compound  space group  functional  result
VMo2CrO6  R3  PBEsol  elastic stiffness coefficient c33 534.2 GPa; elastic stiffness coefficient c44 203.7 GPa; νH 0.343; longitudinal sound velocity vl (polycrystalline) 7.808 km/s; aggregate shear-wave velocity VS 3.814 km/s; θD from the mean sound velocity 599.6 K
SrPd2GeP  I4mm  PBEsol  elastic stiffness coefficient c33 160.7 GPa; elastic stiffness coefficient c44 54.44 GPa; νH 0.306; longitudinal sound velocity vl (polycrystalline) 4.706 km/s; aggregate shear-wave velocity VS 2.487 km/s; θD from the mean sound velocity 314.5 K
Rb2AuI  R3m  PBEsol  elastic stiffness coefficient c33 19.14 GPa; elastic stiffness coefficient c44 8.21 GPa; νH 0.309; longitudinal sound velocity vl (polycrystalline) 1.943 km/s; aggregate shear-wave velocity VS 1.021 km/s; θD from the mean sound velocity 95.85 K
BaPdO3  P63mc  PBEsol  elastic stiffness coefficient c33 198.6 GPa; elastic stiffness coefficient c44 11.81 GPa; νH 0.324; longitudinal sound velocity vl (polycrystalline) 4.057 km/s; aggregate shear-wave velocity VS 2.072 km/s; θD from the mean sound velocity 281.6 K
Nb2V3Al  R-3m  PBEsol  elastic stiffness coefficient c33 333.9 GPa; elastic stiffness coefficient c44 83.02 GPa; νH 0.328; longitudinal sound velocity vl (polycrystalline) 6.383 km/s; aggregate shear-wave velocity VS 3.228 km/s; θD from the mean sound velocity 438.1 K
HfZrSiGeO8  I-4m2  vdW-DF3-opt2  elastic stiffness coefficient c33 448.0 GPa; elastic stiffness coefficient c44 93.42 GPa; frequency of the highest optical mode at Γ in the computed cell 953.3 1/cm; νH 0.306; longitudinal sound velocity vl (polycrystalline) 7.480 km/s; aggregate shear-wave velocity VS 3.952 km/s
HfNb3Zn4  I4/mmm  PBEsol  elastic stiffness coefficient c33 203.1 GPa; elastic stiffness coefficient c44 119.8 GPa; νH 0.315; longitudinal sound velocity vl (polycrystalline) 4.979 km/s; aggregate shear-wave velocity VS 2.586 km/s; θD from the mean sound velocity 342.5 K
Ti4IrAu  P4/mmm  HSE06  elastic stiffness coefficient c33 201.5 GPa; elastic stiffness coefficient c44 121.3 GPa; νH 0.280; longitudinal sound velocity vl (polycrystalline) 5.393 km/s; aggregate shear-wave velocity VS 2.980 km/s; θD from the mean sound velocity 391.8 K